First-principles data

Within DFT (r2SCAN), Hf2Mo3Cr in R-3m is found to have a volume of 17.3 Å³/atom.